{"formula": "Ta", "sg": "Im-3m", "case": "N migration by the interstitial mechanism, under 1 bar each of NH3 and H2, as if the solution stayed dilute and no compound formed", "xc": "PBEsol + harmonic transition-state theory on rescaled r²SCAN geometries and vibrations", "remark": "the same calculation in r2SCAN missed its lab check on diffusivities; beyond the dilute limit, so only a formal value", "base-10 logarithm of the permeability in atoms per meter per second at 100 °C": 28.5, "base-10 logarithm of the permeability in atoms per meter per second at 400 °C": 26.4, "base-10 logarithm of the permeability in atoms per meter per second at 800 °C": 25.7}
{"formula": "reaction Ru(EtCp)(dmpd)* → Ru(EtCp)* + dmpd* on Ru(10-15) precovered with 5.9 CO per nm²", "case": "1.69 nm² cell, dmpd: 2,4-dimethylpentadienyl", "xc": "harmonic transition-state theory on optB88-vdW//rev-vdW-DF2", "remark": "the same calculation in rev-vdW-DF2 missed its lab check on clean surfaces' barriers; the barrier may be too high, as the path starts above the reactants' lowest state; only an estimate, as no saddle converged; may be too fast, as any rise to the separated fragments isn't counted", "base-10 logarithm of the forward reaction rate constant in s⁻¹ at 200 °C": 9.0, "base-10 logarithm of the forward reaction rate constant in s⁻¹ at 300 °C": 9.9, "base-10 logarithm of the forward reaction rate constant in s⁻¹ at 400 °C": 10.4}
{"formula": "amorphous SiO2 with 4.1×10¹⁴ OH/cm²", "case": "reaction O-H* + O-SnBr3* → (O)2SnBr2* + HBr (later ligand exchange; following O-H* + SnBr4 → O-SnBr3* + HBr; the grafted Sn is bonded to one O of the surface), 1.45 nm² cell", "xc": "ωB97M-V//r²SCAN+rVV10 with a CCSD(T) cluster correction", "remark": "r2SCAN+rVV10 missed its lab check on barriers; one patch of a glass that a learned potential made", "E_act [eV]": 1.34, "ΔE‡_rev (adsorbed products) [eV]": 0.51, "overall energy barrier including desorption (largest rise from any state to a later one) [eV]": 1.34}
{"formula": "O elimination from adsorbed MoO2(acac)2, giving MoO(acac)2* and O*, on Mo(110) at an B precoverage of 24.0 nm⁻²", "case": "1.75 nm² cell, acac: acetylacetonate", "xc": "rev-vdW-DF2", "remark": "this method missed its lab check on clean surfaces' barriers; the barrier may be too high, as the path starts above the reactants' lowest state; the search may have missed a lower arrangement of the layer; it binds differently on the clean surface", "transition-state destabilization relative to the clean surface, both energies referenced to the gas (positive = less stable) [eV]": 4.24}
{"formula": "hydroxylated monoclinic HfO2(-111) surface (2.3 terminal OH/nm², 2.3 bridging OH/nm²)", "case": "Cl atom (bonded to W) of intact adsorbed WCl6, coverage 0.76 per nm²", "xc": "PBEsol ΔSCF on r²SCAN+rVV10 geometries", "remark": "its lab check passed, but had no case like this; at best metastable, as a reacted form is lower; a bond of the surface opens; less sure, as electrons probably drifted into a level that the hole pulls down", "Cl 2p3/2 BE (vs. E_vac of the adsorbate-free surface, one-point calibration to experiment) [eV]": 203.65}
{"formula": "amorphous indium-zinc oxide (2:1 In:Zn)", "case": "In atom (bonded to 5 O at 2.06 to 2.24 Å) (the higher in coupling of 2 such), defect-free, quenched sample 8", "xc": "LAK on r²SCAN geometries", "remark": "such values missed their lab check, which had only other elements; a learned potential made the glass", "indium-115 quadrupolar coupling C_Q [MHz]": 96}
{"formula": "4H-SiC(0001), with one OH on each top Si atom", "case": "N atom (bonded to 2 C and Zr; accepting an H bond from O; one of 4 alike) of intact adsorbed Zr(NMe2)4, coverage 1.02 per nm²", "xc": "HSE06 ΔSCF on r²SCAN+rVV10 geometries", "remark": "its lab check passed, but had no case like this; an idealized termination; at best metastable, as a reacted form is lower", "N 1s BE (vs. E_vac of the adsorbate-free surface, one-point calibration to experiment) [eV]": 402.69}
{"formula": "hexagonal La2O3", "sg": "P-3m1", "case": "Hf on La's site, net spin 1 μB at charge 0 and 0 μB at charge -1, in a metastable form at charge 0", "xc": "DD-r²SCAN", "remark": "one charge is never the lowest (negative U)", "generalised configuration coordinate offset ΔQ between the 0 and -1 charge states [amu^½ Å]": 2.49, "maximum atomic displacement between charge states 0 and -1 [Å]": 0.09}
{"formula": "rock salt Al0.75Sc0.25N with Hf on 2.08% of the cation sites and C on 2.08% of the anion sites", "case": "stress-free, one quasi-random Al35Sc12HfCN47 cell", "xc": "DFT-LDA", "remark": "not checked against measurements", "a-axis lattice parameter [Å]": 4.154}
{"formula": "GaInAs2", "case": "primary Ga recoil, CuAu-ordered zinc blende structure, bonded to 4 As, 144-atom cell at 0 K, kicked along [0.32 -1 -0.62], 23° from pointing at a bonded neighbour, on a line that passes 1.0 Å from the As atom 2.3 Å ahead, one trajectory after a recoil of 24.8 eV", "xc": "r²SCAN molecular dynamics", "PE at 654.65 fs, referenced to the perfect lattice [eV]": 13.33, "PE at 982.46 fs, referenced to the perfect lattice [eV]": 11.74, "PE at 1469.96 fs, referenced to the perfect lattice [eV]": 9.47}
{"formula": "amorphous mixed oxide of indium, gallium and zinc in the atomic proportions 1:4:1", "case": "In atom (bonded to 4 O at 2.04 to 2.14 Å), defect-free, quenched sample 8", "xc": "LAK on r²SCAN geometries", "remark": "such values missed their lab check, which had only other elements; a learned potential made the glass", "indium-115 quadrupolar coupling C_Q [MHz]": -207}
{"formula": "GaN(0001)–Al2O3 interface structure", "case": "Ga atom (bonded to 2 O at 1.87 to 2.07 Å and 2 N at 1.96 to 1.97 Å; 2.6 Å from the defect's centre; 0.5 Å into the GaN from the interface at the Ga face (0001) of GaN) at an N vacancy with added 2 F (charge +1; 1.1 Å into the GaN from the interface at the Ga face (0001) of GaN) in a stack", "xc": "PBEsol ΔSCF on HSE06 geometries", "remark": "atoms' shifts narrowly missed their lab check; one small model of the interface; the glass has partly ordered; includes a wider rearrangement of the stack", "ΔBE(Ga 2p) vs. the interior average of defect-free GaN [eV]": 1.05, "Ga 2p core-level shift in the initial-state approximation, relative to the average for atoms inside the GaN in the absence of the defect [eV]": 0.70, "core-hole relaxation part of the Ga 2p chemical shift with respect to the mean line inside the defect-free GaN [eV]": 0.35}
{"formula": "second intermediate in the aqueous cleavage of the Si-Si bond of Si(OH)F-Si on an edge of a ten-atom cage cut from silicon and capped with H, as on a (100) face (a cluster model of silicon) by HF with H3O⁺", "case": "3 further explicit waters, etchant at 1 mol/L, its parts already together, associative path; at this point: with the bond broken and a new group on the center", "xc": "ωB97M-V/SMD//B3LYP-D4", "net atomic charge of the silicon centre from intrinsic atomic orbitals [e]": 1.65, "IAO charge on the leaving Si [e]": -0.35}
{"formula": "zinc-blende ZnS(110) with H2S at 1:1 to the top-layer Zn, one third of it dissociated into SH and H", "case": "etch step *Zn + *SH + HF(g) + H2O(g) → *Zn-F + H2O(g) + H2S(g) (HF turning SH into H2S, with H2O as the proton's relay), 1.22 nm² cell", "xc": "transition-state theory on RPBE//r²SCAN+rVV10", "remark": "not checked against measurements; a lower path may exist; the products lie above the transition state; the reference surface relaxed to a lower form", "log10 of the first-order rate constant in s⁻¹ for reaction of the adsorbed reactant at 25 °C": -7.1, "log10 of the first-order rate constant in s⁻¹ for reaction of the adsorbed reactant at 250 °C": 1.0, "log10 of the first-order rate constant in s⁻¹ for reaction of the adsorbed reactant at 600 °C": 5.3}
{"formula": "cubic diamond (C)", "case": "complex of a substitutional aluminum dopant and a substitutional aluminum dopant (Al_C–Al_C), charge +1, spin 1/2, about Cs symmetry, nucleus: C with 3 C at 1.50 to 1.51 Å and 1 Al at 1.94 Å, with the most spin", "xc": "DD-PBE0 on HSE06 geometries", "¹³C isotropic hyperfine parameter a_iso [MHz]": 60.9, "dipolar part of the ¹³C hyperfine interaction, (A∥ − A_iso)/2 [MHz]": 38.4, "net unpaired spin inside the atomic Voronoi polyhedron [electrons]": 0.321}
{"formula": "amorphous Ga-Zn oxide (Ga:Zn = 1:2)", "case": "Zn atom (bonded to 4 O; 3.35 Å from the defect) at an O vacancy holding one H (charge -1; as H on metal; the missing O was bonded to 2 Ga and 1 Zn; nearest metals Zn at 1.8 Å, Ga at 1.9 Å, Ga at 2.1 Å, Zn at 2.7 Å and Ga at 3.4 Å)", "xc": "LAK on r²SCAN geometries", "remark": "such values missed their lab check; a learned potential made the glass; metals trap two of the electrons, and in HSE06 such forms are almost never as stable as charge +1", "⁶⁷Zn quadrupole coupling constant (C_Q) [MHz]": -15.5}
{"formula": "SiH3Cl* dissociation into SiH2Cl* and H* on the Si-terminated (112) surface of tetragonal MoSi2 with 6.5 preadsorbed Br atoms per nm²", "case": "1.24 nm² cell", "xc": "rev-vdW-DF2", "remark": "the layer has a lower arrangement that the search missed; the barrier may be too high, as the path starts above the reactants' lowest state; the surface itself rearranges; the layer rearranges into a higher form than its reference, and a lower one may exist", "r(Si···H) of the scissile bond in the transition structure [Å]": 1.73, "absolute value of the transition-state imaginary frequency, frozen slab [cm-1]": 70, "Q_ads^TS (Bader, net) [e]": -0.22, "zero-point energy correction to the forward activation energy [eV]": -0.04}
{"formula": "wurtzite AlN", "sg": "P63mc", "case": "Be on Al's site next to S on N's site, charge 0, atom: Al with 3 N at 1.85 to 1.86 Å and 1 S at 2.24 Å, 2.2 Å from the defect", "xc": "PBEsol ΔSCF on r²SCAN geometries", "remark": "such values missed their lab check, which had only other elements", "Al 2p XPS chemical shift relative to the defect-free host [eV]": 0.15}
{"formula": "O-vacancy defect near the HfO2(100) (orthorhombic)/SiO2 (amorphous) interface", "case": "1.8 Å into the orthorhombic HfO2 from interface 2, total charge +1, reaction: H in the O vacancy → the vacancy + H on a nearby anion", "xc": "HISS + transition-state theory with a kT/h prefactor", "remark": "one path at one site in one model; not checked against measurements", "log10 of the ZPE-corrected forward rate constant in s⁻¹ at 125 °C": -19.2, "log10 of the ZPE-corrected forward rate constant in s⁻¹ at 400 °C": -5.9, "log10 kr (s⁻¹, ZPE-corrected, T = 125 °C)": 0.8, "log10 kr (s⁻¹, ZPE-corrected, T = 400 °C)": 6.0}
{"formula": "Cu(CH3N(CH2)CH2CH(CH3)O)(dmap) adsorbed on Al/Cu-terminated θ-CuAl2(101)", "case": "dmap: 1-dimethylamino-2-propoxide", "xc": "optB88-vdW//rev-vdW-DF2", "remark": "the same calculation in rev-vdW-DF2 missed its lab check; the surface itself rearranges; some starts fell apart, so it may be short-lived", "formation energy relative to Cu(s), CH4(g), NH3(g), H2O(g) and H2(g) [eV]": 6.42}
{"formula": "β-Si3N4(0001) (6.0 NH2/nm², 6.0 NH/nm²)", "case": "C atom (in a molecule with no bond to the surface; bonded to 2 H and 2 C) of intact adsorbed EtCOOH, coverage 0.67 per nm²", "xc": "PBEsol ΔSCF on r²SCAN+rVV10 geometries", "remark": "not checked against measurements", "core-level C 1s binding-energy shift (relative to C bonded to 2 H and 2 C in gaseous EtCOOH) [eV]": -1.90}
{"formula": "interstitially incorporated H close to where an amorphous Al2O3 film meets a single layer of MoS2", "case": "5.7 Å into the amorphous Al2O3 from interface 2, bonded to 1 O at charge +1, bonded to 2 Al at charge -1", "xc": "HSE06+D3(BJ)", "remark": "one site in one model", "total spin moment in charge state -1 [μB]": 0.00, "H–Al bond length, the shortest bond of the H atom, in charge state -1 [Å]": 1.654, "IAO charge on the hydrogen atom (q = -1) [e]": -0.26}
{"formula": "Ta at the coincidence interface of Mo(110) with Ti(0001)", "case": "one solute atom per 1.05 nm², matched at 15:14 surface cells, rotated by 0.4°, Ti strained by 1.4% and -0.6%", "xc": "r2SCAN meta-GGA", "remark": "not checked against measurements; an idealized interface, with no sites tried inside the Ti; the partner has distorted; the host has moments that may be an artifact", "surface segregation energy of the solute at the Ti fracture surface relative to a substitutional site in bulk Mo (negative = favorable) [eV]": 2.61}
{"formula": "orthorhombic (Pca2_1) Hf0.5Zr0.5O2(001) ferroelectric capacitor with W(110) electrodes at zero bias", "case": "8 cation planes thick, ordered alloy, bcc W strained to fit the film, abrupt single-domain model, polarization counted from cubic fluorite, polarized from bottom to top, with one added O atom between cation planes 6 and 7 from the bottom, one per 79 Å², neutral cell", "xc": "PBEsol on r²SCAN+rVV10 geometries", "remark": "not checked against measurements; the added atom left the layer that it was put in", "uncorrected formation energy of the extra O referenced to O2 at 0 K [eV]": -2.37}